Computed values

- Sb<sub>2</sub>O<sub>3</sub> (antimony trioxide) [#14]: MACE-MPA-0 (machine-learned potential) (remark: doubtful: it includes the strain energy of another functional's geometry) total-energy difference E − E_Pccn 4.160 meV per atom